YBr4O(ClO2) [No. 7] by r2SCAN+rVV10 (remark: without LO-TO splitting) => highest zone-center phonon 817 cm-1
CsLuZnTe3 [No. 63] by mBJ => calculated band gap in mBJ 2.10 eV
NbS2Cl2 [No. 12] by r2SCAN, averaged at 300 K => mean hole mass 3.12 mₑ
LaRuIrBe2 [No. 119] by DFT-r2SCAN => magnetic moment 0.00 μB/atom